DFT results

Crystal	Symmetry	Functional	Remark	Result
Zr2H3S2	No. 160	DFT (r2SCAN)	the magnetic order is undecided	largest atomic moment 0.05 μB; magnetisation 0.04 T; size of the spin polarisation at Fermi level 14 %; lead of parallel spins over the best other order 1 meV per magnetic atom
La4Mg	I4/mmm	DFT (r2SCAN)	-	largest atomic moment 0.25 μB; magnetisation 0.04 T; size of the spin polarisation at Fermi level 14 %; lead of parallel spins over the best other order 27 meV per magnetic atom
SmBiV2W2O12	Pc	r²SCAN+U	4f moments left out	largest atomic moment 1.48 μB; magnetisation 0.21 T; lead of parallel spins over the best other order 2 meV per magnetic atom
GeMoO4	No. 65	r²SCAN+U	-	largest atomic moment 1.06 μB; magnetisation 0.00 T; lead of parallel spins over the best other order -159 meV per magnetic atom
VW2Se2S2	No. 2	r²SCAN+rVV10	-	largest atomic moment 2.25 μB; magnetisation 0.00 T; lead of parallel spins over the best other order -145 meV per magnetic atom
TiTaVO6	No. 109	r²SCAN+U	the magnetic order is undecided	largest atomic moment 1.53 μB; magnetisation 0.24 T; lead of parallel spins over the best other order 0.0 meV per magnetic atom
LaSmGd2Cu2TiO10	No. 4	r²SCAN+U	4f moments left out	largest atomic moment 6.84 μB; magnetisation 0.00 T; lead of parallel spins over the best other order -75 meV per magnetic atom
K3Ba2P	No. 166	DFT (r2SCAN)	the magnetic order is undecided	largest atomic moment 0.03 μB; magnetisation 0.01 T; size of the spin polarisation at Fermi level 16 %
V2SiSe4	No. 62	DFT (r2SCAN)	-	largest atomic moment 2.48 μB; magnetisation 0.00 T; lead of parallel spins over the best other order -8 meV per magnetic atom
Re3CoO	No. 164	DFT (r2SCAN)	-	largest atomic moment 1.71 μB; magnetisation 0.00 T; size of the spin polarisation at Fermi level 0.00 %; lead of parallel spins over the best other order -21 meV per magnetic atom
Ca2FeOsO6	No. 33	r²SCAN+U	-	largest atomic moment 3.87 μB; magnetisation 0.00 T; lead of parallel spins over the best other order -201 meV per magnetic atom
YTe	No. 63	DFT (r2SCAN)	-	largest atomic moment 0.45 μB; magnetisation 0.00 T; size of the spin polarisation at Fermi level 0.00 %; lead of parallel spins over the best other order -6 meV per magnetic atom
CaMgMnTi3O8	No. 160	DFT (r2SCAN)	the magnetic order is undecided	largest atomic moment 3.92 μB; magnetisation 0.22 T; size of the spin polarisation at Fermi level 100 %; lead of parallel spins over the best other order -13 meV per magnetic atom
MgVS2	No. 166	r²SCAN+rVV10	-	largest atomic moment 2.37 μB; magnetisation 0.00 T; lead of parallel spins over the best other order -117 meV per magnetic atom
Li2Ca5Sc4O10	R-3m	DFT (r2SCAN)	-	largest atomic moment 0.10 μB; magnetisation 0.04 T; size of the spin polarisation at Fermi level 1 %
MoCrB2	Amm2	DFT (r2SCAN)	-	largest atomic moment 1.49 μB; magnetisation 0.00 T; size of the spin polarisation at Fermi level 0.00 %; lead of parallel spins over the best other order -65 meV per magnetic atom